Computed values

| Crystal | Space group | Case | Functional | Remark | Result |
|---|---|---|---|---|---|
| H<sub>4</sub>KNaPd | I-4m2 | - | GGA-PBEsol | - | theoretical density 2.615 g cm⁻³; mean distance to the closest neighbouring atom 1.939 Å; lattice parameter along the a axis 5.533 Å; unit cell dimension c 7.159 Å; average distance from Na to its 8 nearest neighbors 2.669 Å; average distance from K to its 8 nearest neighbors 2.669 Å |
| rock-salt LaSb | Fm-3m | Hf substituting for La, 1 in 16 | GGA-PBEsol | - | electronic density of states near the Fermi level (within about 0.4 eV) 0.207 states/eV per atom |
| Cd<sub>3</sub>Se<sub>2</sub>Te<sub>2</sub>Zn | Cmm2 | - | r2SCAN+D3(BJ) | - | electron effective mass m* 0.10 m0 |
| CuAu-ordered Ga2AsSb | P-4m2 | Sn substituting for Sb, under +2.4% of biaxial strain in the (001) plane, 6.25% Sn | GGA-PBEsol | - | lattice parameter along the a axis 4.278 Å; unit cell dimension c 5.754 Å; average distance from the dopant site to its 4 nearest neighbors 2.601 Å; ΔV<sub>atom</sub>/V<sub>atom</sub> 0.287 % |
| HfZrSi2Se2 | Imma | - | GGA-PBEsol | - | mixing energy relative to ZrSiSe and HfSiSe in the P4/nmm structure -0.066 meV per atom |
| AsBInP | P3m1 | neutral In vacancy, 36-atom cell | GGA-PBEsol | - | electronic density of states near the Fermi level (within about 0.4 eV) 0.150 states/eV per atom |
| Bi<sub>3</sub>SbSe<sub>2</sub>Te<sub>4</sub> | - | nanosheet | revPBE | doubtful | valence band maximum below the vacuum level 5.12 eV |
| AsNb<sub>3</sub>P<sub>3</sub>Ta | Cm | - | PET-OMat-S (machine-learned potential) | - | G<sub>Hill</sub> 104.2 GPa; Hill Young's modulus E<sub>H</sub> 262.9 GPa |
| Li2AgGe | R-3m | (0001) surface, 14.4 Å film | GGA-PBE | - | mean distance to the closest neighbouring atom 2.600 Å; film thickness (nucleus to nucleus) 13.09 Å; shortest interatomic distance d<sub>min</sub> 2.562 Å |
| Si<sub>2</sub>WZr(010) slab | Pmc2<sub>1</sub> | 5.0 Å film | r²SCAN | - | surface energy 1.82 J m⁻² |
| Mo<sub>3</sub>NaS<sub>3</sub>(0001) slab | P6<sub>3</sub>/m | 11.1 Å film | GGA-PBE | - | surface energy 0.95 J m⁻² |
| wurtzite GeSi(11-20) slab | - | 5.9 Å film, hydrogen-capped | DFT-LDA | doubtful: it includes the strain energy of another functional's geometry | surface formation energy with respect to the bulk and H<sub>2</sub> molecules 0.111 J m⁻² |
| Hf<sub>2</sub>S<sub>6</sub>Sn | - | neutral Hf vacancy in a sheet, 27-atom cell | HSE | doubtful | E<sub>vac</sub> − E<sub>CBM</sub> 4.92 eV |
| GeSiO4 | P21/c | (001) surface, 9.4 Å film | PW91 | - | valence band maximum below the vacuum level 7.11 eV |
| AsBiMn<sub>2</sub>(11-20) slab | P-6m2 | 5.7 Å film | WC | - | net magnetization 1.66 μ_B/atom |
| HfZr | - | (11-20)-oriented film, about 8 Å thick | DFT-LDA | - | vacuum work function 3.39 eV |
| MoSi<sub>4</sub>W | - | (100)-oriented film, about 8 Å thick ({001} on the underlying tetragonal axes), with Ge for the outermost Si | WC | - | electronic density of states near the Fermi level (within about 0.2 eV) 0.600 states/eV per atom |
| cubic lanthanum oxide | Ia-3 | Y replacing La (site 2 of 2), 1 in 16 | vdW-DF-cx | - | ΔE<sub>sub</sub> -0.33 eV |
| AlGa<sub>3</sub>In<sub>4</sub>N<sub>8</sub> | P-4 | neutral N vacancy (next to 1 Ga and 3 In), 32-atom cell, from the pure elements | GGA-PBE | - | energy of formation 1.60 eV |
| MnP-type PdSn(100) slab | - | 12.2 Å film | GGA-PBEsol | - | vacuum work function 4.45 eV |
| BN | P-6m2 | C substituting for N (site 1 of 2), 1 in 24 | MACE-MPA-0 (machine-learned potential) | doubtful: it includes the strain energy of another functional's geometry | ΔE<sub>sub</sub> 3.86 eV |
| beta-gallium oxide(100) slab | C2/m | 11.9 Å film | HSE06@PBE | - | valence band maximum below the vacuum level 8.33 eV |
| CuOSY(11-20) slab | R3m | 7.6 Å film | HSEsol | - | E<sub>vac</sub> − E<sub>CBM</sub> 2.12 eV |
| MgSSeZn | Pmm2 | I replacing Se, 1 in 8 | GGA-PBE | - | calculated largest eigenvalue gap in the neighborhood of the Fermi level 1.824 eV; calculated energy gap between occupied and unoccupied states 0.000 eV |